PbGeO2 in Cm, at 0.5 GPa by rev-vdW-DF2 → electron effective mass 0.50 electron masses
Ag2O6SbTa in R-3 by PBEsol → electron effective mass 0.29 electron masses
Ge2HfO8Sn in Cmm2, +2.4% isotropic strain within the (010) plane by LDA → electron effective mass 0.23 electron masses
O6PbSrTi2 in P4/mmm, keeping the PbCaTi2O6 lattice by PBE (remark: doubtful) → electron effective mass 0.63 electron masses
Ca2HfZrO6 in P4/mmm by LDA → electron effective mass 0.49 electron masses
ordered SrHf0.5Zr0.5O3 in P4/mmm, keeping the Sr2HfTiO6 lattice by AM05 → electron effective mass 0.46 electron masses
CsNa5S6 in Amm2 by LDA → electron effective mass 0.35 electron masses
ordered W0.25Mo0.75S1.5Se0.5 in Cm by PBE (remark: doubtful) → electron effective mass 0.60 electron masses
MoO3, two-dimensional structure by PBE → electron effective mass 0.68 electron masses
Cu2InAlO4 in C2/m, -1.6% uniaxial strain along [010] by LDA → electron effective mass 0.53 electron masses
ordered GeZr0.5Hf0.5O3 in P4/mmm by PBE (remark: doubtful) → electron effective mass 0.29 electron masses
NaSbS2 in R-3m by PBEsol → electron effective mass 0.24 electron masses
Ga2N3Sc in P63mc by r2SCAN → electron effective mass 0.22 electron masses
MgS4Sc2 in Fd-3m by PBEsol → electron effective mass 0.51 electron masses
GeO2Zn in P4/nmm by LDA → electron effective mass 0.49 electron masses
BiFS2Sr, two-dimensional structure by LDA → electron effective mass 0.09 electron masses
HfO2 in C2/m by optB88-vdW → electron effective mass 2.20 electron masses
BaF6Te in Fdd2 by optB88-vdW → electron effective mass 3.67 electron masses
Ge2N4Si in Cc, +3.38% shear deformation between [010] and [001] by GLLB-SC → electron effective mass 0.30 electron masses
gamma-O2Te, +2.4% uniaxial deformation along [100], cell otherwise fixed by PBE → electron effective mass 0.75 electron masses
AlGa2P3 in I-4m2, +3% biaxial strain in the (001) plane, other dimensions held by mBJ → electron effective mass 0.38 electron masses
GeP, sheet by PW91 → electron effective mass 0.27 electron masses
CdHg5S6 in P1 by GLLB-SC → electron effective mass 0.46 electron masses
SrCa3Zn2N4 in Amm2, -0.75% biaxial strain in the (001) plane by LDA (remark: doubtful) → electron effective mass 0.34 electron masses